[transition-state theory on optB88-vdW//r2SCAN+rVV10 (no better than guessing on published processes)] bare Cu(111) versus amorphous SiO2 with 4.1 OH per nm², initial uptake of (cyclopentadienyl)tris(dimethylamido)hafnium after the inhibitor diethyl sulfide (100 Pa; a full layer wherever it stays), precursor at 10 Pa (remark: r2SCAN+rVV10 missed its lab check on sticking probabilities; first steps on ideal surfaces, not a film's selectivity; one patch of a glass that a learned potential made; the slab has a lower form; this approach missed its lab check on selectivity; uptake on Cu(111) is rough): log10 of the Cu(111)/SiO2 uptake rate ratio at 150 °C = -0.1, log10 of the Cu(111)/SiO2 uptake rate ratio at 250 °C = -0.8, log10 of the Cu(111)/SiO2 uptake rate ratio at 350 °C = -1.6